DFT results

We ran r²SCAN+U on FeBiO3 (space group C2/m) and found that its mean Bader charge on bismuth atoms is 1.94 e, its mean Bader charge on iron atoms is 1.90 e and its mean Bader charge on oxygen atoms is -1.28 e. When SnAuZr4C2 (space group P-6m2) is calculated with DFT-r2SCAN, the mean Bader charge on zirconium atoms is 1.68 e, the mean Bader charge on gold atoms is -1.32 e, the mean Bader charge on tin atoms is -0.99 e and the mean Bader charge on carbon atoms is -2.20 e. We ran DFT-r2SCAN on MnLi3N2 (space group Cmcm) and found that its mean Bader charge on lithium atoms is 0.87 e, its mean Bader charge on manganese atoms is 0.84 e and its mean Bader charge on nitrogen atoms is -1.72 e. When Cd3Te2Se (space group Cc) is calculated with r²SCAN+rVV10, the mean Bader charge on cadmium atoms is 0.68 e, the mean Bader charge on tellurium atoms is -0.61 e and the mean Bader charge on selenium atoms is -0.81 e. We ran DFT-r2SCAN on Co2MnSn (space group Fm-3m) and found that its mean Bader charge on cobalt atoms is -0.40 e, its mean Bader charge on manganese atoms is 0.56 e and its mean Bader charge on tin atoms is 0.25 e. We ran DFT-r2SCAN on GeSi (space group P2_1) and found that its mean Bader charge on germanium atoms is -0.18 e and its mean Bader charge on silicon atoms is 0.18 e. We ran DFT-r2SCAN on Zn3Mg3As4 (space group Cm) and found that its mean Bader charge on magnesium atoms is 1.61 e, its mean Bader charge on zinc atoms is 0.58 e and its mean Bader charge on arsenic atoms is -1.64 e. We ran DFT-r2SCAN on SnIn3Ag4Sr2 (space group P-4m2) and found that its mean Bader charge on strontium atoms is 1.43 e, its mean Bader charge on silver atoms is -0.65 e, its mean Bader charge on indium atoms is -0.02 e and its mean Bader charge on tin atoms is -0.19 e. When In2MgLa9 (space group P4/mmm) is calculated with DFT-r2SCAN, the mean Bader charge on lanthanum atoms is 0.45 e, the mean Bader charge on magnesium atoms is -0.62 e and the mean Bader charge on indium atoms is -1.71 e. When La11Cu4Zn9 (space group Cmmm) is calculated with DFT-r2SCAN, the mean Bader charge on lanthanum atoms is 1.12 e, the mean Bader charge on copper atoms is -1.00 e and the mean Bader charge on zinc atoms is -0.93 e. When UFe6Ga6 (space group Immm) is calculated with DFT-r2SCAN, the mean Bader charge on uranium atoms is 1.35 e, the mean Bader charge on iron atoms is -0.06 e and the mean Bader charge on gallium atoms is -0.16 e. When InHf2N (space group P6_3/mmc) is calculated with DFT-r2SCAN, the mean Bader charge on hafnium atoms is 1.46 e, the mean Bader charge on indium atoms is -0.91 e and the mean Bader charge on nitrogen atoms is -2.02 e.